First-principles data

Σ9 (114) twin boundary in B20 CoSi
functional: DFT (r2SCAN)
remark: not checked against measurements
grain boundary energy: 1.474 J/m2
interfacial excess volume per unit area: 0.28 Å